DFT results

BiBrMgS2, slab cut parallel to the (100) plane, roughly 13 angstroms thick, using the ordered phase's crystallographic axes, outermost bismuth atoms replaced by lanthanum by HISS → electron affinity 1.9 eV
Br6Ga2Ra, 2D sheet by MS1 → electron affinity 3.2 eV
Ba2Hf3O8 (C2/m), (110) surface, 11.4 Å film by AM05 → electron affinity 0.8 eV
(1 1 0)-oriented O3PtSr surface (Cmcm), 6.1 Å thick layer by HSE06 hybrid DFT → electron affinity 3.9 eV
InSbSeTe2, neutral v_Te defect (next to 3 In) in a sheet, 35-atom supercell by PBEsol+D3 (remark: doubtful) → electron affinity 4.4 eV
(0 1 0)-oriented monoclinic CeNbO4 surface, 5.6 Å thick layer by HSE06 hybrid DFT (remark: doubtful) → electron affinity 2.2 eV
(0 1 0)-oriented AsB5P2Sb2 surface (Imm2), 6.8 Å thick layer by r2SCAN meta-GGA → electron affinity 4.7 eV
(0 1 0)-oriented Ba2BiO6Sb surface (C2/m), 12.0 Å thick layer by DFT-LDA → electron affinity 3.5 eV
(1 0 0)-oriented ordered In0.8Ga0.2N surface (Imm2), 3.4 Å thick layer by GGA-PBEsol → electron affinity 4.2 eV
ordered Mg0.5Zn0.5O, slab cut parallel to the (001) plane, ≈12-Å-thick layer, film plane {110} in the underlying cubic frame, outermost Zn exchanged for Cd by GGA-PBEsol → electron affinity 4.0 eV
(1 0 0)-oriented BeHgS2 surface (Pna21), 16.0 Å thick layer by TM → electron affinity 4.1 eV
(0 1 0)-oriented BeCdHgTe3 surface (Cm), 10.9 Å thick layer by r2SCAN meta-GGA → electron affinity 3.7 eV
(11-20)-oriented Bi2O6Sr surface (P-31m), 8.4 Å thick layer by HSE06@PBE → electron affinity 5.9 eV
ordered W0.5Mo0.5S1.5Se0.5 (Cm), 2D sheet, 2L by r2SCAN+D3(BJ) (remark: doubtful) → electron affinity 4.8 eV
(0 1 0)-oriented InNa5O4 surface (Pmmn), 11.4 Å thick layer by PBEsol+D3(BJ) → electron affinity 1.8 eV
CsScMnBr6 (P312), (11-20) surface, 13.6 Å film by HISS → electron affinity 3.1 eV
(1 0 0)-oriented PbSe2Sn surface (P4/nmm), 4.4 Å thick layer by r2SCAN meta-GGA → electron affinity 3.4 eV
CI2Y2 (P-3m1), 2D sheet, 3L by rVV10 → electron affinity 4.7 eV
(0 0 1)-oriented Ba2Li3N4Ta surface (C2/c), 4.8 Å thick layer by GGA-PBEsol → electron affinity 1.2 eV
ordered W0.4Mo0.6S0.8Se1.2 (Cm), 2D sheet, 1-layer by r2SCAN+D3(BJ) → electron affinity 4.0 eV
(10-11)-oriented ilmenite-type O3SnZn surface (R-3), 4.4 Å thick layer by HISS → electron affinity 4.5 eV
(11-20)-oriented ordered Ba0.5Sr0.5Te surface (R3m), 11.7 Å thick layer by r2SCAN meta-GGA → electron affinity 2.1 eV
(1 0 0)-oriented ordered Mg0.2Hg0.8Se0.2Te0.8 surface (Imm2), 9.1 Å thick layer by r2SCAN meta-GGA → electron affinity 4.2 eV
(1 0 0)-oriented AsSTh surface (P4/nmm), 7.9 Å thick layer by HSE06 hybrid DFT → electron affinity 3.9 eV
SSe5Sn2Zr (Cm), 2D sheet, 2L by rVV10 (remark: doubtful) → electron affinity 5.9 eV
Ca2NBr (R-3m), (11-20) surface, 3.7 Å film by r2SCAN meta-GGA → electron affinity 1.6 eV
AgAuCl4, neutral Cl-on-Au antisite in a sheet, 36-atom cell by r2SCAN+D3(BJ)-ATM → electron affinity 5.7 eV
S4Se2Sn3 (R3), 2D sheet, 1-layer by HSE06+D3 (remark: doubtful) → electron affinity 4.8 eV
(0 1 0)-oriented AgInSe3Sn surface (Cmcm), 13.4 Å thick layer by DFT-LDA → electron affinity 4.4 eV
(0 0 1)-oriented ordered In0.5Ga0.5AlO3 surface (C2/c), 10.4 Å thick layer by rev-vdW-DF2 → electron affinity 5.4 eV
(0 0 1)-oriented GeO3Zn surface (Pnma), 7.5 Å thick layer by HSE06 hybrid DFT → electron affinity 4.9 eV
(10-10)-oriented AuBi2Cs3Rb2 surface (R-3m), 5.5 Å thick layer by r2SCAN meta-GGA → electron affinity 1.7 eV